crystal	case	method	remark	result
bare W(110) slab	reaction Hf(OtBu)4 → C16H35HfO4* + H* (by C-H scission; Hf(OtBu)4 = tetrakis(tert-butoxo)hafnium) at a full inhibitor layer of butanethiol (bound by BuSH → C4H9* + S* + ½ H2; 2.7 per nm²), less one molecule per cell,, 1.48 nm² cell, gas at 10 Pa	transition-state theory on optB88-vdW//r²SCAN+rVV10	not checked against measurements; assumes that the H is carried off; with estimated vibrations	log10 of the net rate per site in s⁻¹ at 150 °C, ignoring competing reactions 2.1; log10 of the net rate per site in s⁻¹ at 250 °C, ignoring competing reactions 0.7; log10 of the net rate per site in s⁻¹ at 350 °C, ignoring competing reactions -0.6
amorphous Al2O3 with 7.2 OH per nm²	reaction [C3H7O]* + MoO2Cl2 → Cl* + [C3H7O]MoO2Cl at a full inhibitor layer of isopropanol (bound by iPrOH + OH* → C3H7O* + H2O; 3.6 per nm²), 1.11 nm² cell, gas at 10 Pa	transition-state theory on r²SCAN+rVV10	not checked against measurements; from a constrained structure, not a true saddle; one patch of a glass that a learned potential made; the constraint may raise the top; the slab has a lower form; the true top may be higher; with estimated vibrations	log10 of the net rate per site in s⁻¹ at 250 °C, ignoring competing reactions -1.1; log10 of the net rate per site in s⁻¹ at 400 °C, ignoring competing reactions -1.2; log10 of the net rate per site in s⁻¹ at 550 °C, ignoring competing reactions -1.2
amorphous SiO2 with 4.1 OH/nm²	reaction [C2H3O2]* + Mo(CO)6 → [C2H3O2]Mo(CO)5* + CO at a full inhibitor layer of acetic acid (bound by AcOH + OH* → C2H3O2* + H2O; 3.4 per nm²), less one molecule per cell,, 1.45 nm² cell, gas at 10 Pa	transition-state theory on HSE06-D3(BJ)//r²SCAN+rVV10	not checked against measurements; one patch of a glass that a learned potential made; the slab has a lower form; with estimated vibrations	log10 of the net rate per site in s⁻¹ at 150 °C, ignoring competing reactions -9.9; log10 of the net rate per site in s⁻¹ at 250 °C, ignoring competing reactions -7.8; log10 of the net rate per site in s⁻¹ at 350 °C, ignoring competing reactions -6.4
bare Cu(111) slab	reaction [C2F3O2]* + HfCl4 → Cl* + [C2F3O2]HfCl3* at a full inhibitor layer of CF3COOH (bound by CF3COOH → C2O2F3* + ½ H2; 6.1 per nm²), 1.48 nm² cell, gas at 10 Pa	transition-state theory on optB88-vdW//r²SCAN+rVV10	not checked against measurements; a chelated product may be lower; from a constrained structure, not a true saddle; the top may be a constrained point on the way into the layer; with estimated vibrations	log10 of the net rate per site in s⁻¹ at 150 °C, ignoring competing reactions -15.8; log10 of the net rate per site in s⁻¹ at 250 °C, ignoring competing reactions -12.7; log10 of the net rate per site in s⁻¹ at 350 °C, ignoring competing reactions -10.7